Calculated properties

DFT-PBE run on B1 rubidium hydride, (110) face, 12.6 Å slab finished: ionization potential = 3.2 eV
DFT-PBEsol run on diaboleite (H4Pb2CuO4Cl2), neutral oxygen vacancy, 26-site supercell finished: mean outward displacement of first-shell atoms from the defect site = -1.079 angstrom, largest host-atom relaxation distance = 1.096 angstrom
DFT-PBEsol run on BiSbSTe2 in Cm finished: lowest ω_opt(Γ) (< 0 if imaginary) = 35.48 cm^-1
DFT-PBEsol run on CdSnSb2 in I-42d, aluminum atom occupying a cadmium lattice site, +0.75% biaxial strain in the (001) plane, 1/8 doping finished: lattice parameter a = 6.545 angstrom, c lattice constant = 12.77 angstrom, mean distance between the dopant and its 4 nearest neighbours = 2.715 angstrom, volume change per atom = 0.011 %
DFT (LDA) run on TaNbS2Se2 in P3m1 (remark: doubtful) finished: average DOS within approximately ±0.4 eV of the Fermi level = 0.673 states/eV per atom
DFT (r2SCAN) run on monoclinic sodium hydroxide finished: lattice parameter a = 3.380 angstrom, b lattice parameter = 3.373 angstrom, c lattice constant = 5.721 angstrom, β (conventional cell) = 105.9 deg
DFT (LDA) run on HfZr2N3 in P-3m1, niobium atom occupying a zirconium lattice site (site 1 of 2), x_Nb = 25% finished: average DOS within approximately ±0.4 eV of the Fermi level = 0.297 states/eV per atom
DFT (LDA) run on ScInSe3 in P3m1, sheet, 1 layer finished: calculated Eg^dir = 0.635 eV
optB88-vdW run on rock-salt TlCl in Fm-3m, neutral Cu interstitial, 32-atom cell, Tl-rich (remark: doubtful: it includes the strain energy of another functional's geometry) finished: E_f = 2.3 eV
DFT-PBEsol run on TiMoN in Imma, (110) surface, 7.4 Å film finished: mean nearest-neighbour (NN) spacing = 1.979 angstrom, separation of the film's two opposite outermost atomic planes = 5.990 angstrom, separation of the closest pair of atoms = 1.851 angstrom
MACE-MPA-0 (machine-learned potential) run on HfTi2Co3Ge2Si in Pm finished: G_Hill = 75.28 GPa, Hill-averaged Young's modulus = 197.9 GPa, highest Γ-point phonon frequency of the simulation cell = 392.6 cm^-1, mixing energy relative to Ti3Co3Ge2Si and Hf3Co3Ge2Si in the P3 structure = 2.258 meV/atom
hybrid DFT (HSE06) run on YSc2InN4 in I-4m2 finished: calculated band gap Eg = 1.8 eV
DFT-PBE run on Si5Ge3 in P-43m finished: calculated band gap Eg = 0.6 eV
DFT-PBE run on CuZn2InSe4 in I-42m, nickel atom occupying a copper lattice site, 1 in every 4 substituted finished: lattice parameter a = 5.807 angstrom, c lattice constant = 11.62 angstrom, mean distance between the dopant and its 4 nearest neighbours = 2.387 angstrom, volume change per atom = -0.178 %
PET-OMat-S (machine-learned potential) run on fcc lanthanum, (001) face, 15.4 Å slab finished: surface energy = 0.6 J/m2
DFT (r2SCAN) run on RuNiAl3 in I4mm, (100) surface, 10.7 Å film finished: electron work function = 4.0 eV
vdW-DF-cx run on MgZnO2 in P3m1, neutral zinc vacancy (site 3 of 3), 48-site supercell finished: total spin magnetic moment of the cell = 1.953 μB, largest local spin magnetic moment μ_spin = 0.263 μB
DFT-PBEsol run on LiCuIn2F8 in C2/m finished: average distance from Cu to its 2 nearest neighbors = 2.059 angstrom, average distance from Li to its 2 nearest neighbors = 1.973 angstrom
DFT (LDA) run on MoSeTe in P21/m, 2D sheet, 1L (remark: doubtful: it includes the strain energy of another functional's geometry) finished: enthalpy of formation = -0.4 eV/atom
r²SCAN+D3(BJ)-ATM run on molybdenum mononitride in P63/mmc, (10-10) face, 9.8 Å slab finished: average DOS within approximately ±0.2 eV of the Fermi level = 0.486 states/eV per atom
DFT-PBE run on TiNb2MoSi8 in C222, neutral silicon vacancy (next to 1 Mo, 3 Nb, 9 Si and 1 Ti), 24-atom supercell, elemental reference states (remark: doubtful: it includes the strain energy of another functional's geometry) finished: E_f = 1.8 eV
DFT-PBEsol run on C54 titanium digermanide, neutral titanium vacancy, 36-site supercell finished: average DOS within approximately ±0.4 eV of the Fermi level = 0.449 states/eV per atom
DFT-PBEsol run on GaAl2N3 in P3m1, Hg substituting for Al (site 3 of 4), 1 in 16 finished: lattice parameter a = 3.148 angstrom, c lattice constant = 15.38 angstrom, mean distance between the dopant and its 4 nearest neighbours = 2.186 angstrom, volume change per atom = 2.116 %
r²SCAN+rVV10 run on GaAl2Sb3 in P3m1, (11-20) face, 8.7 Å slab finished: ionization potential = 5.0 eV